{"formula": "CaLi2S4Sn", "sg": "#121", "xc": "r²SCAN", "total magnetic moment per atom [Bohr magnetons per atom]": 0.00}
{"formula": "LiCoF4", "sg": "Cmmm", "xc": "GGA-PBEsol", "ΔH_f [eV/atom]": -2.16}
{"formula": "NASICON-type Ge3Na4O12Zr2", "xc": "r²SCAN", "calculated density [g/cm^3]": 3.91, "formation energy ΔE_cp relative to the most competing phases [meV atom⁻¹]": 14, "cohesive energy per atom [eV/atom]": 5.36}
{"formula": "AuPtSbTe3", "sg": "#156", "xc": "r²SCAN", "electrical resistivity at 300 K [μΩ cm]": 28.4}
{"formula": "LaNaS2", "sg": "#227", "xc": "r²SCAN", "calculated density [g/cm^3]": 3.63, "formation energy ΔE_cp relative to the most competing phases [meV atom⁻¹]": -55, "cohesive energy per atom [eV/atom]": 4.86}
{"formula": "AlIr2Mg", "sg": "#225", "case": "ISPIN = 1", "xc": "r²SCAN", "computed band gap E_g [eV]": 0.00}
{"formula": "Al3BeIr4", "sg": "#229", "xc": "GGA-PBEsol", "total magnetic moment per atom [Bohr magnetons per atom]": 0.00}
{"formula": "ClCoF3K", "sg": "#100", "xc": "r2SCAN+rVV10", "average volume per atom [Å³ per atom]": 14.8}
{"formula": "BrK3O", "sg": "#12", "xc": "r²SCAN", "total magnetic moment per atom [Bohr magnetons per atom]": 0.00}
{"formula": "As2BCsNa2", "sg": "#139", "case": "start: r²SCAN", "xc": "GW (G0W0 from r2SCAN)", "computed band gap E_g [eV]": 3.14}
{"formula": "TlAuTe", "sg": "P213", "xc": "HSE", "computed band gap E_g [eV]": 1.11}
{"formula": "NNaZn", "sg": "#194", "xc": "rev-vdW-DF2", "ΔH_f [eV/atom]": -0.08}